Formula  Space group  Case  Functional  Remark  Result
rhombohedral SrIn₂SnO₆  R3̄, rhombohedral  +1% biaxial strain in the (0001) plane, other dimensions held  DFT-r2SCAN  -  mean electron effective mass 0.33 electron masses
Zn2LaAuTe4  P2/m  -  PET-OMat-S (machine-learned potential)  -  volume 28 Å³ per atom
trigonal TaNbInB  P3̄m1, trigonal  -  DFT-r2SCAN  -  formation energy -0.5 eV per atom
tetragonal TiGeO₄  I4̄, tetragonal  -0.75% biaxial strain in the (001) plane  DFT-r2SCAN  doubtful  hole mass (harmonic mean over directions) 3.470 m_e
hexagonal MoMnCu₆  P6̄m2, hexagonal  -  r2SCAN+rVV10  not the ground state; doubtful: it includes the strain energy of another functional's geometry  formation energy 0.2 eV per atom
Cs2RbAgF6  Fm-3m  -  DFT-PBEsol  -  lattice constant a 9.345 Å; density 4.664 g/cm³; mean distance to the nearest neighbour 2.381 Å
monoclinic Al₂TaNbO₈  P2, monoclinic  -  DFT-HSE06  -  calculated smallest direct gap 5.129 eV; median energy of the optical transitions 10.26 eV
Ta6W5Nb  Immm  -  MACE-MPA-0 (machine-learned potential)  without LO-TO splitting  highest zone-center phonon frequency 205 cm⁻¹
InSbS  C2/m  -  rev-vdW-DF2  without LO-TO splitting  highest zone-center phonon frequency 261 cm⁻¹
orthorhombic C₅H₆IN₃O₂  P2₁2₁2₁, orthorhombic  at 0.5 GPa  rVV10  -  mean electron effective mass 5.23 electron masses
orthorhombic Mo₂Pd₂GeSi  Pmc2₁, orthorhombic  -  AM05  -  density of states within about 0.4 eV of the Fermi level 0.782 states/eV per atom
Sn2Pb2GeSTe4  Imm2  -  DFT-r2SCAN  -  volume 32 Å³ per atom
tetragonal BiFeO₃  -  -  DFT (LDA)  -  calculated band gap 0.3 eV
monoclinic Ga₄Al₂P₃As₃  Pm, monoclinic  -  PBEsol+D3(BJ)  doubtful  mean electron effective mass 0.19 electron masses
cubic BaFeO₃  -  +1.2% uniaxial strain along [001]  DFT-HSE06  -  calculated band gap 0.0 eV
CaSc2TiP4  P2/m  -  PBEsol+DMFT  -  largest lasting moment of a d shell in the paramagnet 0.055 μB; largest instantaneous moment of a d shell 1.520 μB; mass enhancement of the quasiparticles 1.055